Simulation summary

Q: What does DFT-r2SCAN give for Al on Ru's site paired with one Ru vacancy in Ru2Al3 [I4/mmm] (remark: not checked against measurements; uses lower magnetic states in which it wasn't relaxed)?
A: The activation volume of migration along the c axis is 2.0 Å3, the Vineyard attempt frequency along c is 30 THz and the absolute value of the imaginary vibrational frequency at the transition state for the jump along the c axis is 2.4 THz.

Task: estimate the DFT-r2SCAN result for a Ni self-interstitial (Niᵢ) in Ni₂Si [Pnma] (remark: not checked against measurements).
Answer: migration volume along b 0.1 Å3, Vineyard attempt frequency along b 1.7 THz and absolute value of the imaginary vibrational frequency of the transition state for the hop along b 2.0 THz

Task: estimate the DFT-r2SCAN result for Al_Hf-V_Hf pair in HfAl₃ [I4/mmm] (D0_22 structure) (remark: not checked against measurements; its lowest form is 2 × Hf vacancy plus Al interstitial).
Answer: activation volume of migration along the c axis 6.9 Å3 and absolute value of the imaginary vibrational frequency at the transition state for the jump along the c axis 3.2 THz

Task: estimate the DFT-r2SCAN result for an Y self-interstitial (Yᵢ) in YAl₃ [P6₃/mmc] (remark: not checked against measurements; a lower path may exist).
Answer: activation volume of migration along the c axis -0.4 Å3, Vineyard attempt frequency along c 29 THz and absolute value of the imaginary vibrational frequency at the transition state for the jump along the c axis 1.3 THz